PtIn6Ga2O8 (space group Fm-3m) was studied in r2SCAN meta-GGA, where its volume per atom equals 14.8 Å3/atom.